Calculations on AgAlNiTi (F-43m) with BEEF-vdW (remark: without LO-TO splitting) yield an ω_max(Γ) of 260 cm-1.

Calculations on Ge3PbSi (Imm2) (uniaxial strain ∥ [010]: -1.5%) with PBEsol (remark: without LO-TO splitting) yield an ω_max(Γ) of 415 cm-1.

With r2SCAN, we obtain for HgMgSe2 (I-42d) (uniaxial strain ∥ [001]: +2%) (remark: without LO-TO splitting) an ω_max(Γ) of 290 cm-1.

With optB88-vdW, we obtain for TiSe2 (titanium(IV) selenide) (P63mc) (+0.8% (0001) biaxial strain) (remark: without LO-TO splitting) an ω_max(Γ) of 293 cm-1.

With HSE06, we obtain for BrCClN2Sr2 (Cm) (remark: without LO-TO splitting) an ω_max(Γ) of 2052 cm-1.

With r2SCAN, we obtain for AcNa2S4Y (P2/m) (at 6 GPa) (remark: without LO-TO splitting) an ω_max(Γ) of 303 cm-1.

Calculations on AlTa4W5 (P4/mmm) (+1% (001) biaxial strain) with SevenNet-0 (machine-learned potential) (remark: without LO-TO splitting) yield an ω_max(Γ) of 315 cm-1.

Calculations on Ag2Ga2S3Te (P3m1) (at 1 GPa) with r2SCAN+D3(BJ) (remark: without LO-TO splitting) yield an ω_max(Γ) of 267 cm-1.

Calculations on S2Se4Sn2Zr (P3m1) (uniaxial strain ∥ [0001]: +2.4%) with HSE06+D3(BJ) (remark: without LO-TO splitting) yield an ω_max(Γ) of 340 cm-1.

Calculations on Al5As2InN4 (R3) with PET-OMAD-S (machine-learned potential) (remark: without LO-TO splitting) yield an ω_max(Γ) of 798 cm-1.

Calculations on NaRhGa (P4/nmm) with r2SCAN (remark: without LO-TO splitting) yield an ω_max(Γ) of 267 cm-1.

Calculations on Al3Mn4Si (P4/mmm) (+2.25% (001) biaxial strain) with PBEsol (remark: without LO-TO splitting) yield an ω_max(Γ) of 356 cm-1.

With PBEsol, we obtain for Ba2CaPbTe4 (P2/m) (remark: without LO-TO splitting) an ω_max(Γ) of 166 cm-1.

Calculations on hexagonal GaMnPt (P63/mmc) with r2SCAN (remark: without LO-TO splitting) yield an ω_max(Γ) of 247 cm-1.

Calculations on In2Na2SeTe3 (C2) with PET-OMat-S (machine-learned potential) (remark: without LO-TO splitting) yield an ω_max(Γ) of 186 cm-1.

Calculations on GeNbTa (Fmmm) (uniaxial strain ∥ [001]: -2%) with SevenNet-0 (machine-learned potential) (remark: without LO-TO splitting) yield an ω_max(Γ) of 254 cm-1.

Calculations on AlFe2Si2 (P-3m1) with HSE06 (remark: without LO-TO splitting) yield an ω_max(Γ) of 446 cm-1.

With r2SCAN, we obtain for wurtz-stannite Cu2MgSe4Si (uniaxial strain ∥ [010]: -2.4%) (remark: without LO-TO splitting) an ω_max(Γ) of 422 cm-1.

With PBEsol, we obtain for Co3Fe2Pt (P4mm) (remark: doubtful: it relaxed to a cell whose proportions differ from the given one's by over 8%; without LO-TO splitting) an ω_max(Γ) of 288 cm-1.

Calculations on SnSr4Te5 (R-3m) with PBEsol (remark: without LO-TO splitting) yield an ω_max(Γ) of 160 cm-1.

Calculations on NbV (Fd-3m) with BEEF-vdW (remark: without LO-TO splitting) yield an ω_max(Γ) of 234 cm-1.

With r2SCAN, we obtain for RuZr2 (P-3m1) (remark: without LO-TO splitting) an ω_max(Γ) of 212 cm-1.

Calculations on InNiSi2Y (I-4m2) with r2SCAN (remark: without LO-TO splitting) yield an ω_max(Γ) of 459 cm-1.

In experiments on unstrained CdSe (wurtzite, P63mc), the zone-centre TO phonon is 166 cm⁻¹ (A1 (E parallel to c)). Calculations on rock-salt cadmium(II) selenide (+1.2% (110) biaxial strain) with PBEsol (remark: without LO-TO splitting) yield an ω_max(Γ) of 101 cm-1.

With HSE06, we obtain for HgMgS4Zn2 (R3m) (-2.4% (0001) biaxial strain) (remark: without LO-TO splitting) an ω_max(Γ) of 395 cm-1.

With PBEsol, we obtain for CdZn3Se2Te2 (R3m) (+0.75% uniaxial strain along [11-20]) (remark: without LO-TO splitting) an ω_max(Γ) of 222 cm-1.

Calculations on As4GaIn4P (Imm2) (uniaxial strain ∥ [010]: -1.6%) with PET-OMat-S (machine-learned potential) (remark: without LO-TO splitting) yield an ω_max(Γ) of 302 cm-1.

Calculations on Al2Ti (Cmmm) (-1% (100) biaxial strain) with HSE03 (remark: without LO-TO splitting) yield an ω_max(Γ) of 366 cm-1.

With PBEsol, we obtain for Ba3In4O9 (R-3) (remark: without LO-TO splitting) an ω_max(Γ) of 667 cm-1.

Calculations on HNTi (F-43m) with HSE06 (remark: without LO-TO splitting) yield an ω_max(Γ) of 1154 cm-1.

Calculations on TlHHfF6 (P1) with SevenNet-0 (machine-learned potential) (remark: without LO-TO splitting) yield an ω_max(Γ) of 1624 cm-1.

With PBEsol, we obtain for A15 V3Pt (Pm-3n) (+0.8% biaxial strain in the (001) plane) (remark: without LO-TO splitting) an ω_max(Γ) of 289 cm-1.